{"formula": "SrCo3B2 (strontium cobalt boride)", "sg": "#191", "case": "neutral Sr monovacancy, 36 atoms per supercell", "xc": "r2SCAN+rVV10", "density of states within about 0.4 eV of the Fermi level [states/eV per atom]": 0.420}
{"formula": "Sc2Pd2Pt2Zn3 intermetallic", "sg": "#8", "xc": "rSCAN", "density of states within about 0.4 eV of the Fermi level [states/eV per atom]": 0.324}
{"formula": "SrTa2Nb2O6 (strontium tantalum niobium oxide)", "sg": "#123", "case": "neutral O monovacancy (4-fold site), 33 atoms per supercell", "xc": "hybrid DFT (HSE06)", "density of states within about 0.4 eV of the Fermi level [states/eV per atom]": 0.245}
{"formula": "Sr3Ag9In2", "sg": "C2/m", "xc": "DFT (LDA)", "density of states within about 0.4 eV of the Fermi level [states/eV per atom]": 0.427}